Relaxed structures from a DFT study of CH3C(CH3)NCCH3 adsorbed on Al-terminated NiAl(100)

They can include metastable forms and reference structures, such as a clean host or a free molecule. Learned potentials proposed many of the starting structures, and made any amorphous part.

A slab (Al48C5H9NNi36), relaxed in rev-vdW-DF2 with the first 48 atoms held:
99
Lattice="10.3862 0 0 -3.9947 9.5872 0 0 0 27.5" pbc="T T F"
Al 1.997 0.4 6
Al 5.992 1.198 6
Al -0.399 1.997 6
Al 3.595 2.796 6
Al 7.59 3.595 6
Al 1.198 4.394 6
Al 5.193 5.193 6
Al -1.198 5.992 6
Al 2.796 6.791 6
Al 6.791 7.59 6
Al 0.399 8.389 6
Al 4.394 9.188 6
Ni 0 0 7.44
Ni 3.995 0.799 7.44
Ni 7.989 1.598 7.44
Ni 1.598 2.397 7.44
Ni 5.593 3.196 7.44
Ni -0.799 3.995 7.44
Ni 3.196 4.794 7.44
Ni 7.19 5.593 7.44
Ni 0.799 6.392 7.44
Ni 4.794 7.19 7.44
Ni -1.598 7.989 7.44
Ni 2.397 8.788 7.44
Al 1.997 0.4 8.881
Al 5.992 1.198 8.881
Al -0.399 1.997 8.881
Al 3.595 2.796 8.881
Al 7.59 3.595 8.881
Al 1.198 4.394 8.881
Al 5.193 5.193 8.881
Al -1.198 5.992 8.881
Al 2.796 6.791 8.881
Al 6.791 7.59 8.881
Al 0.399 8.389 8.881
Al 4.394 9.188 8.881
Ni 0 0 10.321
Ni 3.995 0.799 10.321
Ni 7.989 1.598 10.321
Ni 1.598 2.397 10.321
Ni 5.593 3.196 10.321
Ni -0.799 3.995 10.321
Ni 3.196 4.794 10.321
Ni 7.19 5.593 10.321
Ni 0.799 6.392 10.321
Ni 4.794 7.19 10.321
Ni -1.598 7.989 10.321
Ni 2.397 8.788 10.321
Al 2.006 0.402 11.777
Al 5.96 1.192 11.794
Al -0.415 2.022 11.768
Al 3.558 2.769 11.787
Al 7.575 3.595 11.773
Al 1.206 4.359 11.776
Al 5.207 5.213 11.766
Al -1.173 5.979 11.764
Al 2.829 6.813 11.768
Al 6.807 7.586 11.757
Al 0.431 8.403 11.786
Al 4.358 9.193 11.755
Ni 10.348 0.024 13.045
Ni 5.517 3.23 13.209
Ni -0.806 3.985 13.248
Ni 3.218 4.805 13.192
Ni 0.893 6.378 13.173
Ni -1.564 7.97 13.198
Ni 3.903 0.76 13.344
Ni 7.963 1.572 13.283
Ni 7.241 5.62 13.265
Ni 4.852 7.265 13.273
Ni 1.491 2.281 13.406
Ni 2.458 8.808 13.378
Al 5.929 1.245 14.594
Al 3.542 2.81 14.62
Al 7.535 3.615 14.571
Al 1.229 4.407 14.595
Al 5.192 5.217 14.605
Al -1.106 5.981 14.613
Al 2.855 6.77 14.627
Al 6.852 7.561 14.631
Al 0.41 8.327 14.627
Al 1.877 0.263 14.746
Al 4.511 9.192 14.707
Al -0.507 2.05 14.76
C -3.419 8.908 16.141
N 9.707 0.049 16.17
C 9.644 1.397 16.739
H 7.454 1.28 16.843
H 1.389 1.667 17.216
H -2.025 7.764 17.33
C 8.313 1.639 17.433
C -2.898 8.42 17.489
C 0.392 1.867 17.636
H 8.154 2.71 17.637
H 0.306 2.957 17.771
H 6.713 7.827 18.007
H -2.581 9.217 18.178
H 8.294 1.095 18.397
H 0.336 1.404 18.64

A slab (Al48C5H9NNi36), relaxed in rev-vdW-DF2 with the first 48 atoms held:
99
Lattice="10.3862 0 0 -3.9947 9.5872 0 0 0 27.5" pbc="T T F"
Al 1.997 0.4 6
Al 5.992 1.198 6
Al -0.399 1.997 6
Al 3.595 2.796 6
Al 7.59 3.595 6
Al 1.198 4.394 6
Al 5.193 5.193 6
Al -1.198 5.992 6
Al 2.796 6.791 6
Al 6.791 7.59 6
Al 0.399 8.389 6
Al 4.394 9.188 6
Ni 0 0 7.44
Ni 3.995 0.799 7.44
Ni 7.989 1.598 7.44
Ni 1.598 2.397 7.44
Ni 5.593 3.196 7.44
Ni -0.799 3.995 7.44
Ni 3.196 4.794 7.44
Ni 7.19 5.593 7.44
Ni 0.799 6.392 7.44
Ni 4.794 7.19 7.44
Ni -1.598 7.989 7.44
Ni 2.397 8.788 7.44
Al 1.997 0.4 8.881
Al 5.992 1.198 8.881
Al -0.399 1.997 8.881
Al 3.595 2.796 8.881
Al 7.59 3.595 8.881
Al 1.198 4.394 8.881
Al 5.193 5.193 8.881
Al -1.198 5.992 8.881
Al 2.796 6.791 8.881
Al 6.791 7.59 8.881
Al 0.399 8.389 8.881
Al 4.394 9.188 8.881
Ni 0 0 10.321
Ni 3.995 0.799 10.321
Ni 7.989 1.598 10.321
Ni 1.598 2.397 10.321
Ni 5.593 3.196 10.321
Ni -0.799 3.995 10.321
Ni 3.196 4.794 10.321
Ni 7.19 5.593 10.321
Ni 0.799 6.392 10.321
Ni 4.794 7.19 10.321
Ni -1.598 7.989 10.321
Ni 2.397 8.788 10.321
Al 1.984 0.413 11.77
Al 6.008 1.209 11.759
Al -0.401 1.989 11.764
Al 3.607 2.8 11.783
Al 7.57 3.599 11.783
Al 1.201 4.394 11.763
Al 5.193 5.182 11.795
Al -1.214 6.01 11.757
Al 2.804 6.773 11.757
Al 6.793 7.588 11.786
Al 0.399 8.364 11.752
Al 4.406 9.202 11.762
Ni -0.817 4.006 13.142
Ni 4.021 0.76 13.158
Ni 4.79 7.206 13.195
Ni -1.602 8.04 13.222
Ni 2.389 8.756 13.181
Ni 0.017 0.031 13.335
Ni 8.014 1.639 13.284
Ni 1.56 2.43 13.271
Ni 5.616 3.198 13.332
Ni 3.166 4.77 13.286
Ni 0.83 6.36 13.257
Ni 7.176 5.532 13.364
Al -1.18 6.027 14.529
Al 2.052 0.43 14.633
Al 5.98 1.138 14.556
Al 3.612 2.733 14.613
Al 5.13 5.215 14.647
Al 2.822 6.814 14.617
Al 6.791 7.59 14.612
Al 0.408 8.374 14.614
Al 4.369 9.183 14.565
Al -0.401 2.051 14.653
Al 1.225 4.395 14.694
Al 7.595 3.558 14.787
N -0.628 3.119 16.309
C 0.341 4.015 16.47
C 8.36 3.228 16.784
H 8.205 1.043 16.899
H -2.019 5.379 17.257
C 7.907 1.943 17.461
H 6.811 1.918 17.576
H 0.347 5.87 17.618
C 7.988 4.424 17.655
H 6.888 4.502 17.677
C 0.563 4.795 17.738
H 1.641 4.732 17.966
H 8.357 1.863 18.469
H 0.008 4.409 18.602
H 8.325 4.323 18.702

A slab (Al48C5H9NNi36), relaxed in rev-vdW-DF2 with the first 48 atoms held:
99
Lattice="10.3862 0 0 -3.9947 9.5872 0 0 0 27.5" pbc="T T F"
Al 1.997 0.4 6
Al 5.992 1.198 6
Al -0.399 1.997 6
Al 3.595 2.796 6
Al 7.59 3.595 6
Al 1.198 4.394 6
Al 5.193 5.193 6
Al -1.198 5.992 6
Al 2.796 6.791 6
Al 6.791 7.59 6
Al 0.399 8.389 6
Al 4.394 9.188 6
Ni 0 0 7.44
Ni 3.995 0.799 7.44
Ni 7.989 1.598 7.44
Ni 1.598 2.397 7.44
Ni 5.593 3.196 7.44
Ni -0.799 3.995 7.44
Ni 3.196 4.794 7.44
Ni 7.19 5.593 7.44
Ni 0.799 6.392 7.44
Ni 4.794 7.19 7.44
Ni -1.598 7.989 7.44
Ni 2.397 8.788 7.44
Al 1.997 0.4 8.881
Al 5.992 1.198 8.881
Al -0.399 1.997 8.881
Al 3.595 2.796 8.881
Al 7.59 3.595 8.881
Al 1.198 4.394 8.881
Al 5.193 5.193 8.881
Al -1.198 5.992 8.881
Al 2.796 6.791 8.881
Al 6.791 7.59 8.881
Al 0.399 8.389 8.881
Al 4.394 9.188 8.881
Ni 0 0 10.321
Ni 3.995 0.799 10.321
Ni 7.989 1.598 10.321
Ni 1.598 2.397 10.321
Ni 5.593 3.196 10.321
Ni -0.799 3.995 10.321
Ni 3.196 4.794 10.321
Ni 7.19 5.593 10.321
Ni 0.799 6.392 10.321
Ni 4.794 7.19 10.321
Ni -1.598 7.989 10.321
Ni 2.397 8.788 10.321
Al 1.228 4.389 11.738
Al 5.207 5.214 11.747
Al 1.998 0.356 11.807
Al 6.002 1.209 11.77
Al -0.379 1.954 11.764
Al 3.588 2.785 11.78
Al 7.582 3.6 11.755
Al -1.202 5.998 11.77
Al 2.761 6.802 11.758
Al 6.796 7.625 11.803
Al 0.369 8.37 11.793
Al 4.397 9.22 11.781
Ni -0.755 3.958 13.067
Ni 3.253 4.828 13.149
Ni 4.038 0.807 13.217
Ni 7.185 5.602 13.209
Ni 4.733 7.253 13.185
Ni 2.37 8.789 13.211
Ni 8.013 1.664 13.275
Ni 1.584 2.305 13.338
Ni 5.589 3.238 13.27
Ni 0.732 6.362 13.332
Ni 10.366 0.042 13.418
Ni -1.596 7.812 13.429
Al 1.304 4.375 14.489
Al 2.071 0.316 14.608
Al 6.004 1.205 14.623
Al 3.61 2.816 14.629
Al 7.547 3.634 14.611
Al 5.16 5.26 14.604
Al 2.782 6.789 14.61
Al 6.709 7.546 14.645
Al 0.42 8.396 14.647
Al 4.328 9.218 14.639
Al -0.45 2.122 14.691
Al -1.206 5.745 14.761
C -1.7 4.287 16.199
N -0.713 3.213 16.392
H 0.451 1 17.073
H 6.948 5.151 17.128
C 7.883 4.659 17.444
C 0.017 3.085 17.475
H 1.862 1.982 17.582
C 0.777 1.823 17.726
H 0.176 5.173 17.941
H 7.6 3.753 18.014
H -2.014 5.355 18.145
C 0.233 4.199 18.451
H 0.636 1.506 18.772
H 1.228 4.087 18.905
H -0.504 4.203 19.27

A slab (Al48C5H9NNi36), relaxed in rev-vdW-DF2 with the first 48 atoms held:
99
Lattice="10.3862 0 0 -3.9947 9.5872 0 0 0 27.5" pbc="T T F"
Al 1.997 0.4 6
Al 5.992 1.198 6
Al -0.399 1.997 6
Al 3.595 2.796 6
Al 7.59 3.595 6
Al 1.198 4.394 6
Al 5.193 5.193 6
Al -1.198 5.992 6
Al 2.796 6.791 6
Al 6.791 7.59 6
Al 0.399 8.389 6
Al 4.394 9.188 6
Ni 0 0 7.44
Ni 3.995 0.799 7.44
Ni 7.989 1.598 7.44
Ni 1.598 2.397 7.44
Ni 5.593 3.196 7.44
Ni -0.799 3.995 7.44
Ni 3.196 4.794 7.44
Ni 7.19 5.593 7.44
Ni 0.799 6.392 7.44
Ni 4.794 7.19 7.44
Ni -1.598 7.989 7.44
Ni 2.397 8.788 7.44
Al 1.997 0.4 8.881
Al 5.992 1.198 8.881
Al -0.399 1.997 8.881
Al 3.595 2.796 8.881
Al 7.59 3.595 8.881
Al 1.198 4.394 8.881
Al 5.193 5.193 8.881
Al -1.198 5.992 8.881
Al 2.796 6.791 8.881
Al 6.791 7.59 8.881
Al 0.399 8.389 8.881
Al 4.394 9.188 8.881
Ni 0 0 10.321
Ni 3.995 0.799 10.321
Ni 7.989 1.598 10.321
Ni 1.598 2.397 10.321
Ni 5.593 3.196 10.321
Ni -0.799 3.995 10.321
Ni 3.196 4.794 10.321
Ni 7.19 5.593 10.321
Ni 0.799 6.392 10.321
Ni 4.794 7.19 10.321
Ni -1.598 7.989 10.321
Ni 2.397 8.788 10.321
Al 1.18 4.422 11.739
Al 2.004 0.391 11.762
Al 6.013 1.215 11.817
Al -0.424 1.999 11.785
Al 3.624 2.8 11.754
Al 7.576 3.562 11.819
Al 5.2 5.166 11.765
Al -1.202 5.97 11.782
Al 2.794 6.782 11.754
Al 6.797 7.579 11.754
Al 0.398 8.428 11.77
Al 4.391 9.207 11.766
Ni 1.615 2.439 13.066
Ni 4.771 7.17 13.146
Ni 7.2 5.583 13.216
Ni 0.788 6.474 13.163
Ni 2.441 8.78 13.23
Ni -3.991 9.577 13.189
Ni 3.97 0.837 13.308
Ni 3.214 4.769 13.29
Ni -1.599 7.978 13.283
Ni 8.08 1.578 13.435
Ni 5.503 3.18 13.38
Ni -0.84 3.91 13.382
Al 1.173 4.49 14.483
Al 1.965 0.362 14.603
Al 5.203 5.247 14.597
Al -1.188 5.998 14.625
Al 2.792 6.786 14.617
Al 6.749 7.571 14.585
Al 0.428 8.4 14.634
Al 4.452 9.111 14.633
Al 6 1.154 14.651
Al 3.446 2.759 14.687
Al 7.529 3.601 14.677
Al -0.18 1.958 14.756
C 1.296 1.489 16.192
N 2.351 2.496 16.387
H 4.536 3.707 17.08
H -3.534 9.327 17.124
C 0.938 0.682 17.439
C 2.455 3.234 17.468
H 3.537 5.091 17.623
C 3.707 4.005 17.738
H 0.36 3.357 17.909
H 1.848 0.414 18.009
H 0.234 1.161 18.14
C 1.327 3.437 18.429
H 4.024 3.84 18.782
H 1.416 4.436 18.879
H 1.328 2.704 19.253
